DFT results

InGaZnO4 quenched into the amorphous state at 3 K ps⁻¹, O atom (bonded to 3 In and 1 Ga; 3.52 Å from the defect) at interstitial H (charge -1; as a hydroxyl; nearest metals Zn at 2.4 Å, Ga at 2.5 Å, In at 2.6 Å, In at 2.7 Å and Zn at 3.0 Å) / DFT (r2SCAN) (remark: such values missed their lab check; a learned potential made the glass; it may ionize in a larger cell; metals trap two of the electrons, and in HSE06 such forms are almost never as stable as charge +1; includes a lasting rearrangement of the glass) / ¹⁷O quadrupole coupling C_Q (eQV_zz/h): -2.86 MHz / quadrupole asymmetry parameter η: 0.35
gas-phase reaction Ir(iPr-amd)(C2H4)2 → Ir(iPr-amd)(C2H4) + C2H4, iPr-amd: N,N'-diisopropylacetamidinato / PBE0-D3(BJ) (remark: not checked against measurements) / bond dissociation enthalpy at 298 K: 204.8 kJ/mol / reaction entropy at 298 K and 1 bar: 198 J/(mol K)
La5B2N6 [C2/m], r²SCAN geometry, b < c < a setting / HSE06 + Boltzmann transport with a constant mean free path (remark: the same calculation in r2SCAN missed its lab check; so anisotropic that a polycrystal's value can lie far from the mean) / directionally averaged low-field Hall coefficient R_0 at T = 295 K: -25.5 ×10⁻¹⁰ m³/C
the reaction CHC(O)O* + O* → CC(O)O* + OH* on Mo(110) / r²SCAN+rVV10//rev-vdW-DF2 (remark: not checked against measurements) / reaction energy for separately adsorbed reactants and products: 0.77 eV
surface decomposition of SiClF3* to SiF3* + Cl* on the Si termination of tetragonal-phase MoSi2(112) / harmonic transition-state theory on RPBE//rev-vdW-DF2 (remark: the reactant is unbound in this method, so this means little) / log₁₀ of the forward rate constant k_f (s⁻¹) at 200 °C: 3.7 / log₁₀ of the forward rate constant k_f (s⁻¹) at 300 °C: 5.2 / log₁₀ of the forward rate constant k_f (s⁻¹) at 400 °C: 6.2
amorphous 3:2:1 indium-gallium-zinc oxide, O atom (bonded to 2 Ga; 2.93 Å from the defect) at an O vacancy holding one H (charge -1; as H on metal; the missing O was bonded to 2 In, 1 Ga and 1 Zn; nearest metals Ga at 2.1 Å, In at 2.1 Å, Zn at 2.4 Å, In at 2.5 Å and In at 3.6 Å) / LAK on r²SCAN geometries (remark: such values missed their lab check; a learned potential made the glass; metals trap two of the electrons, and in HSE06 such forms are almost never as stable as charge +1; includes a lasting rearrangement of the glass) / ¹⁷O quadrupole coupling C_Q (eQV_zz/h): 4.26 MHz
orthorhombic (oIII, Pca2_1) Hf0.5Zr0.5O2 with 4.69% of its oxygen sites left vacant without charge compensation, σ = 0, single SQS configuration, Hf16Zr16O61 / DFT (LDA) (remark: not checked against measurements) / direction-averaged clamped-strain static permittivity: 22.9 / average high-frequency dielectric constant ε_∞: 6.12 / clamped static relative permittivity along a (long axis): 20.7 / ε_b at fixed strain (static): 24.9 / ε_33^S (static, polar axis c): 23.0
amorphous 5:1:3 indium-gallium-zinc oxide, O atom (of those within 4 Å) whose 1s level changes most at an O vacancy holding one H (charge -1; with two electrons trapped on metals) / HSE06 ΔSCF on r²SCAN geometries (remark: not checked against measurements; a learned potential made the glass; most sites may ionize in a larger cell; most sites are probably less stable than at charge +1) / site-to-site variation (1σ) in the O 1s core-level shift across 6 sites: 0.49 eV
corundum (Al2O3), substitutional Mo on the Al site (Mo_Al), charge +3, atom: O with 1 Mo at 1.83 Å and 3 Al at 1.94 to 2.15 Å, 1.8 Å from the defect / HSE06 ΔSCF on r²SCAN geometries (remark: such values missed their lab check) / O 1s BE shift vs. pristine crystal: 2.33 eV
second transition state in the aqueous cleavage of the Ge-H bond of GeH(SiH3)F-H (a cluster model of SiGe) by water, 3 further explicit waters, in pure water, associative path; at this point: Ge-H breaks and 4 H transfers / B3LYP-D4/C-PCM / Ge-H bond distance (bond to the leaving group): 1.823 Å / abs(ν_imag): 971 cm⁻¹
hydroxylated monoclinic ZrO2(-111), with 4.5 bridging OH per nm², reaction C6H11O* + H2O → C6H12O + OH* at a full inhibitor layer of 3-hexyne (bound by hexyne + H* → C6H11*; 3.0 per nm²), 1.33 nm² cell, gas at 10 Pa / transition-state theory on HSE06-D3(BJ)//r²SCAN+rVV10 (remark: r2SCAN+rVV10 missed its lab check on layers' densities and losses; the top comes before the co-reactant splits) / E_a(from adsorbed state, 250 °C) in the Arrhenius rate law: 1.60 eV / log10(k/s⁻¹) from the adsorbed state at 250 °C: -2.5 / common logarithm of the rate coefficient for the reverse process (per second) at 250 °C: 5.3 / log10 γ (γ = reaction probability per collision) at 250 °C: -8.9
F-terminated m-HfO2(-111) (18.3 F nm⁻²), surface F atom (bonded to Hf, and to Al of the adsorbate; 0.4 Å below the adsorbate-free surface's top heavy atom) beside reacted AlMe3 (split into CH3Al (on F) and C2H6 (with no bond to the surface)), adsorbate coverage of 0.76 per nm² / r²SCAN ΔSCF on r²SCAN+rVV10 geometries (remark: its lab check passed, but had no case like this; the surface is metastable, as it has a lower form; other products may be lower; less sure, as electrons probably drifted into a level that the hole pulls down) / F 1s binding energy (referenced to the vacuum level of the adsorbate-free surface, calibrated to one measured line): 693.31 eV